tetragonal LiAgGa₂Te₄ in I4̄ | DFT (LDA) (remark: doubtful: it includes the strain energy of another functional's geometry) | formation energy: -0.4 eV/atom
rhombohedral BiSbS₃ in R3m, sheet, 1 layer | PBE+D3(BJ) (remark: doubtful) | VBM depth below vacuum: 6.1 eV
SnSi2C3 in P3m1, neutral C-on-Si antisite (site 2 of 2), 54-atom cell, from the pure elements | DFT-PBEsol | ΔE_f: 4.6 eV
monoclinic TiPtSe₂Te₂ in Cm, sheet, 3 layers | r2SCAN+D3(BJ) (remark: doubtful) | VBM depth below vacuum: 4.8 eV
t-ZrO₂, (100) face, 3.6 Å film | HSE06@PBE | VBM depth below vacuum: 7.3 eV
monoclinic Co₂Ag₂Al₃ in Cm, (010) face, 5.7 Å film | DFT-PBE | avg. NN distance r_NN: 2.446 Å | film thickness measured between the outermost atomic centers: 4.437 Å | separation of the closest pair of atoms: 2.316 Å
monoclinic TaW₃Ge₄Si₄ in Cm | DFT (r2SCAN) | DOS near E_F (about ±0.4 eV): 0.220 states/eV per atom | ΔH_mix relative to WGeSi (Cm) and TaGeSi (Cm): -6.448 meV/atom
orthorhombic Hf₂ZrCN₂ in Imm2, (010) face, 4.5 Å film | DFT-PBEsol | WF: 2.5 eV